Computed values

When N_i in cubic diamond (C) (net spin moment: 1 μB for charge 0, 0 μB for charge -1) is calculated with HSE06 hybrid DFT, the transition level ε(0/-1) measured from the VBM is 4.02 eV and the transition level ε(0/-1) measured down from the CBM is 1.27 eV.
When Si_O in rhombohedral LaAlO3 [#167] is calculated with DD-RSH-CAM (remark: r2SCAN misplaces the host's 4f levels; an unsure finite-size correction; the host's gap may be too wide), the transition level ε(+6/+4) measured from the VBM is 3.49 eV and the transition level ε(+6/+4) measured down from the CBM is 2.93 eV.
When the adjacent Co_W–O_Se complex in free-standing monolayer 2H-WSe2 is calculated with rev-vdW-DF2 (remark: such values missed their lab check), the transition level ε(+1/0) measured from the VBM is 0.19 eV, the transition level ε(+1/0) measured down from the CBM is 1.41 eV, the ε(+1/0) − E_vac is -5.12 eV, the transition level ε(0/-1) measured from the VBM is 1.18 eV, the transition level ε(0/-1) measured down from the CBM is 0.42 eV and the ε(0/-1) − E_vac is -4.14 eV.
When As on O's site in monoclinic ZrO2 [P21/c] (on the O site with 4 Zr neighbours at a mean 2.21 Å, net spin 1 μB at charge +4 and 0 μB at charge +3) is calculated with r2SCAN meta-GGA (remark: it has rearranged away from the named sites; one charge is never the lowest (negative U); this method missed its lab check), the transition level ε(+4/+3) measured from the VBM is 0.96 eV and the transition level ε(+4/+3) measured down from the CBM is 3.19 eV.
We ran DD-r2SCAN on Si_C-Ti_Si in 4H-SiC (ground-state configuration in each charge state) (remark: not checked against measurements) and found that its transition level ε(0/-1) measured from the VBM is 3.08 eV, its shift per unit pressure of the (0/-1) defect level measured from the valence band edge, E_T − E_V is 9 meV/GPa and its pressure coefficient of the (0/-1) transition level relative to the conduction band, as depth below the CBM is -6 meV/GPa.
When N_Si-Sn_Si in Si-I (net spin moment: 0 μB for charge +1, 1 μB for charge 0) is calculated with HSE06 hybrid DFT, the transition level ε(+1/0) measured from the VBM is 0.70 eV and the transition level ε(+1/0) measured down from the CBM is 0.44 eV.
When Be_B-Mg_B in BN [#216] (ground-state configuration in each charge state) is calculated with r2SCAN meta-GGA (remark: the pair may not be bound; not checked against measurements), the transition level ε(-1/-2) measured from the VBM is 1.40 eV, the shift per unit pressure of the (-1/-2) defect level measured from the valence band edge, E_T − E_V is 5 meV/GPa and the pressure coefficient of the (-1/-2) transition level relative to the conduction band, as depth below the CBM is -2 meV/GPa.
When a vanadium atom occupying a Ti lattice site in anatase TiO2 (net spin moment: 0 μB for charge +1, 1 μB for charge 0) is calculated with HSE06 hybrid DFT, the transition level ε(+1/0) measured from the VBM is 2.07 eV and the transition level ε(+1/0) measured down from the CBM is 1.61 eV.
When P_S in 2H-MoS2 is calculated with DD-RSH-CAM (remark: may be too deep; this method missed its lab check), the transition level ε(0/-1) measured from the VBM is 0.15 eV.
We ran G0W0 from r2SCAN + r2SCAN+rVV10 relaxation energies on Sb_Te in ordered Mg0.75Cd0.25Te [#215] (ordered phase of the alloy) (remark: spin-orbit coupling matters here, and is left out; the host's gap may be too narrow; not converged with the cell's size; not checked against measurements) and found that its transition level ε(0/-1) measured from the VBM is 1.25 eV.
We ran DD-r2SCAN on Ge_Al-Va_N in w-AlN (net spin moment: 1 μB for charge +1, 0 μB for charge 0) and found that its transition level ε(+1/0) measured from the VBM is 4.04 eV and its transition level ε(+1/0) measured down from the CBM is 2.61 eV.
When Ca_Ga-Zn_Ga in beta-Ga2O3 [#12] (ground-state configuration in each charge state) is calculated with HSE06 hybrid DFT (remark: the pair may not be bound; its two charges lie on unlike sites or axes; not checked against measurements), the transition level ε(-1/-2) measured from the VBM is 1.55 eV, the shift per unit pressure of the (-1/-2) defect level measured from the valence band edge, E_T − E_V is 3 meV/GPa and the pressure coefficient of the (-1/-2) transition level relative to the conduction band, as depth below the CBM is 43 meV/GPa.